bare AlN(10-10), surface N atom (bonded to 3 Al, and to Ru of the adsorbate; level with the adsorbate-free surface's top heavy atom; one of 2 alike) beside adsorbed RuCp2 (with a ligand detached from its metal), coverage 1.08 per nm²; r2SCAN on r2SCAN+rVV10 geometries (remark: partly dissociated, with a bond stretched by over 18%); ground-state Bader charge of N: -2.17 e; Bader charge on N in the core-hole state, including the charge of the hole: -1.67 e
β-Si₃N₄ (0001) surface without adsorbates, surface N atom (bonded to 2 Si, and to Ta of the adsorbate; 0.1 Å below the adsorbate-free surface's top heavy atom) beside reacted Ta(NMe2)5 (split into C8H23N4Ta (on N and Si), H (on N) and C2H6N (on Si)), coverage 0.67 per nm²; r2SCAN on r2SCAN+rVV10 geometries (remark: the surface is metastable, as it has a lower form; other products may be lower); ground-state Bader charge of N: -2.15 e; Bader charge on N in the core-hole state, including the charge of the hole: -1.64 e
(101)-oriented α-cristobalite SiO₂ with surface concentrations of 2.4 × 10¹⁴ OSi(CH3)3/cm² and 2.4 × 10¹⁴ OH/cm², N atom (in a molecule with no bond to the surface; bonded to 2 C; accepting an H bond from O) of intact adsorbed imidazole, coverage 0.61 per nm²; r2SCAN on r2SCAN+rVV10 geometries (remark: one of several forms of this termination); ground-state Bader charge of N: -1.29 e; Bader charge on N in the core-hole state, including the charge of the hole: -1.16 e; adsorbate's uptake of Bader electrons in response to core ionisation (overstates the charge transfer): 0.12
TiN(001)/a-HfO₂/TiN(001) stack, N atom (bonded to 6 Ti at 2.06 to 2.13 Å; 3.5 Å from the defect's centre; 2.1 Å into the electrode from the electrode's outer plane) at interstitial H (3.2 Å into the electrode from the electrode's outer plane) in a stack; r2SCAN (remark: one small model of the interface; the stack has a lower, rebuilt form); ground-state Bader charge of N: -1.84 e
hydroxylated monoclinic HfO2(-111), with 2.3 terminal OH, 2.3 bridging OH and 2.3 H2O per nm², N atom (bonded to 2 C and Hf, and to Hf of the surface) of intact adsorbed Hf(NMe2)4, coverage 0.76 per nm²; r2SCAN on r2SCAN+rVV10 geometries (remark: at best metastable, as a reacted form is lower; a bond of the surface opens); ground-state Bader charge of N: -1.29 e; Bader charge on N in the core-hole state, including the charge of the hole: -1.21 e; adsorbate's uptake of Bader electrons in response to core ionisation (overstates the charge transfer): 0.18
wurtzite GaN [P63mc], Sc on Ga's site next to Zn on Ga's site, charge -1; r2SCAN; Q_N (Bader, single atom at r = 1.2 Å from the defect centre): -1.65 e; Q_N (Bader, single atom at r = 2.2 Å from the defect centre): -1.67 e; average Bader charge of 2 N atoms 2.6 Å from the defect center: -1.61 e; Q_Ga (Bader, single atom at r = 2.8 Å from the defect centre): 1.61 e; average Bader charge of 2 N atoms 3.2 Å from the defect center: -1.67 e; Q_N (Bader, single atom at r = 3.5 Å from the defect centre): -1.61 e
θ-TaN(0001), with a full layer of NH in the places of the next N, N atom (in C6H18HfN3; bonded to 2 C and Hf; accepting an H bond from N; one of 3 alike) of the adsorbed product of the step N-H* + Hf(NMe2)4 → N-Hf(NMe2)3* + HNMe2, coverage 1.12 per nm²; r2SCAN on r2SCAN+rVV10 geometries (remark: an idealized termination; the program warned about the relaxation's electronic state; the product may have lower forms); ground-state Bader charge of N: -1.29 e; Bader charge on N in the core-hole state, including the charge of the hole: -1.19 e; adsorbate's uptake of Bader electrons in response to core ionisation (overstates the charge transfer): 0.41; range of initial-state N 1s core-level shifts among like atoms (max − min): 0.14 eV
hydroxylated anatase TiO₂(001) surface (4.7 terminal OH/nm²), N atom (in C10H31N5Ta; bonded to H, 2 C and Ta) of reacted Ta(NMe2)5 (turned into C10H31N5Ta (with H from the slab, on O)), coverage 0.78 per nm²; r2SCAN on r2SCAN+rVV10 geometries (remark: the real surface's full reconstruction is left out; other products may be lower); ground-state Bader charge of N: -1.19 e; Bader charge on N in the core-hole state, including the charge of the hole: -1.20 e; adsorbate's uptake of Bader electrons in response to core ionisation (overstates the charge transfer): 0.08
bare monoclinic ZrO2(-111), N atom (bonded to 2 H and N, and to Zr of the surface) of intact adsorbed N2H4, coverage 0.75 per nm²; r2SCAN on r2SCAN+rVV10 geometries; ground-state Bader charge of N: -0.85 e; Bader charge on N in the core-hole state, including the charge of the hole: -0.97 e; adsorbate's uptake of Bader electrons in response to core ionisation (overstates the charge transfer): 0.21